Computed values

Q: What does r2SCAN+rVV10 give for Cd2ICl3 in Cm (remark: doubtful: the result may have an error that comes from the set-up or the analysis)?
A: The mean distance from the Cd site to its first shell of neighbours is 2.691 Å.

Q: What does PBEsol give for Cd3Se2Te in C2, #5?
A: The mean distance from the Cd site to its first shell of neighbours is 2.730 Å.

Q: What does r2SCAN give for Ba2Cd2O2SeTe in P3m1 (remark: doubtful: two programs disagree under PBEsol)?
A: The mean distance from the Cd site to its first shell of neighbours is 2.127 Å.

Q: What does PBEsol give for PbCd3Se2Te2 in Cm, #8?
A: The mean distance from the Cd site to its first shell of neighbours is 2.912 Å.

Q: What does PBEsol give for SnCd6S3Te4 in Imm2, #44 (remark: doubtful: a label or description may not fit the structure that was computed)?
A: The mean distance from the Cd site to its first shell of neighbours is 2.677 Å.